Calculated properties

According to r2SCAN+rVV10, MoRu3Ni2 (space group Amm2) has a density of states within about 0.2 eV of the Fermi energy of 0.991 states/eV per atom.

According to r²SCAN, B19 WIr (space group Pmma) (under +2.25% shear between [001] and [100]) has a density of states within about 0.2 eV of the Fermi energy of 0.592 states/eV per atom, a mean carrier speed at the Fermi energy of 5.648 10⁵ m/s, an E_strain of 4.010 meV per atom and a tangential stress of 3.881 GPa.

According to r²SCAN, Hf3SiO (space group Cmcm) has a density of states within about 0.2 eV of the Fermi energy of 0.259 states/eV per atom.

According to SCAN, CuAl (space group R-3m) has a density of states within about 0.2 eV of the Fermi energy of 0.314 states/eV per atom and a mean carrier speed at the Fermi energy of 9.323 10⁵ m/s.

According to HSE06, URhAl (space group P-62m) has a density of states within about 0.2 eV of the Fermi energy of 0.464 states/eV per atom, a spin polarization around the Fermi energy of 10.87 % and a maximum spin magnetic moment on a single atom of 1.983 μB. Experiment gives it an ordered moment of 0.94 μB (ZrNiAl type, for U, polarized neutron diffraction).

At the HSE06 level, Hf2CAs (space group P63/mmc) (biaxially strained by -2% in the (0001) plane) shows a density of states within about 0.2 eV of the Fermi energy of 0.420 states/eV per atom, an E_strain of 13.03 meV per atom and a half-trace of the in-plane stress tensor (compression negative) of -6.158 GPa.

According to HSE06, CrRh2 (space group I4/mmm) has a density of states within about 0.2 eV of the Fermi energy of 0.631 states/eV per atom, a mean carrier speed at the Fermi energy of 6.128 10⁵ m/s, a G_VRH of 148.8 GPa, an aggregate Young's modulus Y (VRH) of 380.9 GPa, an elastic stiffness c11 of 586.9 GPa and an elastic stiffness c12 of 116.6 GPa.

According to HSE06, Pd2CuGe (space group Fm-3m) (in the Pd2CuSn lattice) has a density of states within about 0.2 eV of the Fermi energy of 0.358 states/eV per atom and a mean carrier speed at the Fermi energy of 9.398 10⁵ m/s.

At the SCAN+rVV10 level, Ru3Al2Si (space group Cmmm) (+4.5% biaxial strain in the (100) plane) shows a density of states within about 0.2 eV of the Fermi energy of 0.581 states/eV per atom, an E_strain of 71.82 meV per atom and a half-trace of the in-plane stress tensor (compression negative) of 18.36 GPa.

At the OFR2 level, LaOs2Hg2C (space group P4/mmm) (in the LaOs2Zn2C lattice) shows a density of states within about 0.2 eV of the Fermi energy of 0.466 states/eV per atom.

At the SCAN level, Re6CoNi (space group P-6m2) shows a density of states within about 0.2 eV of the Fermi energy of 0.786 states/eV per atom.

According to PBEsol, Nb3Ir2PdZnIn2 (space group Amm2) has a density of states within about 0.2 eV of the Fermi energy of 0.469 states/eV per atom.

According to r²SCAN, LiMgPtSb (space group F-43m) has a density of states within about 0.2 eV of the Fermi energy of 0.089 states/eV per atom, a G_VRH of 33.63 GPa, an aggregate Young's modulus Y (VRH) of 90.16 GPa, an elastic stiffness c11 of 112.7 GPa, an elastic stiffness c12 of 84.81 GPa and an elastic stiffness c44 of 59.83 GPa.

According to PBEsol+SOC, PdHg2Zn2 (space group R-3m) has a density of states within about 0.2 eV of the Fermi energy of 0.263 states/eV per atom.

At the MS-B86bl level, Sn3SiC (space group Cm) shows a density of states within about 0.2 eV of the Fermi energy of 0.111 states/eV per atom.

According to PBEsol, FeCoPd2 (space group Pmmm) has a density of states within about 0.2 eV of the Fermi energy of 1.014 states/eV per atom, a mean carrier speed at the Fermi energy of 2.727 10⁵ m/s, a spin polarization around the Fermi energy of -72.66 % and a maximum spin magnetic moment on a single atom of 2.944 μB.

According to HSE06, LiCu3 (space group Pm-3m) (remark: doubtful: the k-mesh, or the interpolation on it, may be too coarse) has a density of states within about 0.2 eV of the Fermi energy of 0.294 states/eV per atom and a mean carrier speed at the Fermi energy of 9.738 10⁵ m/s.

According to MS2, Sb2O2Se (space group Immm) (P = 2 GPa) has a density of states within about 0.2 eV of the Fermi energy of 0.093 states/eV per atom.

According to HSE06, CdSc2Zr (space group P4/mmm) has a density of states within about 0.2 eV of the Fermi energy of 0.533 states/eV per atom and a mean carrier speed at the Fermi energy of 3.890 10⁵ m/s.

At the r²SCAN level, Y3O2 (space group R-3m) (remark: doubtful: the average over energy may be far from the value at the Fermi level itself, and can even change the other way) shows a density of states within about 0.2 eV of the Fermi energy of 0.717 states/eV per atom.

At the r²SCAN level, TaC (space group Cmcm) (in the TaB lattice) shows a density of states within about 0.2 eV of the Fermi energy of 0.478 states/eV per atom and a mean carrier speed at the Fermi energy of 6.529 10⁵ m/s.

According to vdW-DF-cx, VRuFe2 (space group P4/mmm) has a density of states within about 0.2 eV of the Fermi energy of 1.057 states/eV per atom, a mean carrier speed at the Fermi energy of 3.746 10⁵ m/s, a spin polarization around the Fermi energy of -22.33 % and a maximum spin magnetic moment on a single atom of 1.269 μB.

At the LDA level, Fe4PtPd (space group F-43m) (uniaxially strained by -1% along [001]) shows a density of states within about 0.2 eV of the Fermi energy of 0.800 states/eV per atom, a spin polarization around the Fermi energy of -4.08 %, a maximum spin magnetic moment on a single atom of 2.163 μB, an E_strain of 1.049 meV per atom and a uniaxial stress σ (positive in tension) of -2.476 GPa.

At the LDA level, Nb6FeBi2 (space group P-62m) (biaxially strained by -1.5% in the (11-20) plane) shows a density of states within about 0.2 eV of the Fermi energy of 0.783 states/eV per atom.